r²SCAN+rVV10 predicts that La5Bi4Se (space group Immm) has a modulus of elasticity in shear of 32.1 GPa, an elastic modulus of 81.0 GPa, a Poisson ratio (ν) of 0.26, a density ρ of 7.70 g/cc, a bulk modulus of 56.4 GPa and a universal anisotropy of 1.7.